HSE06+D3 gives a 2D sheet of triclinic C₃NH₅Br (space group P-1, No. 2) (1L) a cleaving energy of 0.23 J m⁻². PET-OMAD-S+D3(BJ) (machine-learned potential) gives SrMg5Te5Se (space group Cm) a formation energy of -1.04 eV atom⁻¹. MS1 predicts that orthorhombic In-Au-Sn compound InAu₃Sn(100) (space group Pmmn, No. 59) (film thickness 7.4 Å) has an electron work function of 4.42 eV. r2SCAN+D3(BJ)-ATM+SOC gives the (110) surface of HfPd5In4 (space group P4/mmm) (9.4 Å film) (remark: doubtful) a D(E) averaged from about 0.2 eV below to about 0.2 eV above EF of 0.394 states/eV per atom. LDA predicts that a neutral Cl vacancy in RbMnCl3 (space group Pm-3m) (40-atom cell) has a computed largest spacing between adjacent energy levels near the Fermi level of 1.674 eV and a computed ε(lowest unoccupied) − ε(highest occupied) of 0.000 eV. WC predicts that cubic Zn₄Se₅O₃ (space group P-43m, No. 215) has a D(E) averaged from about 0.4 eV below to about 0.4 eV above EF of 0.967 states/eV per atom. r2SCAN predicts that Cu(Ge) in tetragonal La₄GeAs₂ (space group I-42d, No. 122) (on 1 of 4 sublattice sites) has a D(E) averaged from about 0.4 eV below to about 0.4 eV above EF of 0.819 states/eV per atom. PET-OMAD-S (machine-learned potential) gives tetragonal Sc-Ru-Sn compound ScRu₄Sn₆(001) (space group I-42m, No. 121) (film thickness 14.6 Å) a specific surface energy of 1.58 J m⁻². HSE12 predicts that a (100)-oriented film of barium magnesium germanide (BaMg₂Ge₂) (around 9 angstroms thick, outermost magnesium swapped out for zinc) has a computed E_gap of 0.00 eV. r2SCAN gives a neutral Cu vacancy (site 1 of 2) in Pt7Cu4 (space group P-1) (33-atom cell, Cu-rich) an energy of formation of 1.22 eV. HSE06 predicts that Bi(P) (6-fold site) in monoclinic WP₂ (on 1 of 24 sublattice sites) has a substitutional energy of 3.41 eV. r2SCAN predicts that the (110) surface of Ag5Al4 (space group I4/mmm) (12.3 Å film) has a specific surface energy of 0.99 J m⁻². PBEsol+D3(BJ) gives the (001) face of monoclinic calcium bismuth oxide (CaBi₂O₄) (space group C2/m, No. 12) (film thickness 18.3 Å) (remark: doubtful: it includes the strain energy of another functional's geometry) a specific surface energy of 0.51 J m⁻². HSE06 gives a sheet of Hf3SnSe6Te2 (remark: doubtful) an electron work function of 5.61 eV. SevenNet-l3i5 (machine-learned potential) predicts that S(Se)⁰ (site 1 of 4) in rhombohedral ZnCd₄SSe₄ (space group R3m, No. 160) (30-atom supercell, elemental reference states) has an energy of formation of -0.06 eV. Experiment gives bulk Sc2Se3 (Fddd) a band gap of 2.13 eV. vdW-DF predicts that a sheet of Sc2Se3 (space group R-3m) (1 layer) has a computed Eg (direct) of 1.980 eV.